At the vdW-DF-cx level, cubic KMgH3 [#221] (remark: without LO-TO splitting) shows a highest-frequency Γ mode without LO–TO splitting of 1177 cm-1.

According to HSE06@PBE, rhombohedral ordered ZnS0.5Te0.5 [#160] (uniaxial [0001] strain of -1.5%, laterally clamped) has a computed electronic band gap of 1.18 eV. Experimentally, unstrained ZnS0.5Te0.5 (alloy) has a band gap of 2.36 eV.

According to r2SCAN, D022 TaAl3 [I4/mmm] has a DOS within ~0.2 eV of EF of 0.127 states/eV per atom, a direction-averaged Drude plasma frequency of 1.903 eV, an in-plane Drude plasma frequency of 1.857 eV, a product of resistivity and electron mean free path, averaged over directions of 56.25 10⁻¹⁶ Ω m², an ab-plane ρ × λ of 63.87 10⁻¹⁶ Ω m² and a ρ × λ parallel to the c axis of 45.41 10⁻¹⁶ Ω m².

At the PBE0@PBE level, cubic SrF2 shows a computed electronic band gap of 9.92 eV.

According to PBEsol, tetragonal InAl2P3 [#119] (lattice parameters set to InAl2As3 values) has a ⟨dNN⟩ of 2.493 Å and a mean distance d_avg of the 4 nearest atoms from the P site of 2.519 Å.

At the PBE+D3 level, rhombohedral ordered Mg0.5Zn0.5O [#160] (biaxially strained by -0.75% in the (0001) plane) shows an average volume per atom of 12.0 Å³ per atom.

At the PBE level, CsCl-type CsBr shows a computed direct gap Eg,dir of 4.287 eV. In the lab, it shows a band gap of 7.3 eV (CsCl type, mostly low-temperature values).

At the r2SCAN level, zinc-blende CdTe [F-43m] (+2.4% biaxial strain in the (001) plane) shows a computed electronic band gap of 0.99 eV. Measurements on unstrained CdTe (sphalerite, F-43m) find a band gap of 1.5 eV (at Γ).

According to GW (G₀W₀@PBE), tetragonal Al3P2Sb [#119] has a computed direct gap Eg,dir of 1.955 eV.

According to PET-OMAD-S (machine-learned potential), BaFe2P2 [I4/mmm] has a C44 of 52.20 GPa, a Poisson's ratio (Voigt–Reuss–Hill average) of 0.220, a longitudinal wave velocity of the polycrystalline aggregate of 5.011 km s⁻¹, a polycrystalline transverse sound velocity of 3.004 km s⁻¹ and a Debye characteristic temperature from elastic data of 382.8 K.

According to r2SCAN, trigonal NbMo2 [#164] has a computed electronic band gap of 0.00 eV.

According to PBE, trigonal ordered Mg0.5Zn0.5Se [#156] has an effective mass of electrons of 0.14 m_0.